crystal; theory; shortest bond from adsorbate W to surface Si [Å]; shortest bond from adsorbate W to surface W [Å]; W-F bond length within the adsorbate [Å]
WF(ads) on Si-terminated WSi2(112), tetragonal phase; rev-vdW-DF2; 2.49; 3.23; 1.88